Calculated properties

When Lu4Cu4O4SSe3 in No. 99 is calculated with DFT (PBEsol), the electron effective mass is 0.19 m_e.
We ran HSE06 hybrid DFT on NaCuAl2O4 in No. 166 (2/2 superlattice) and found that its theoretical band gap is 2.9 eV.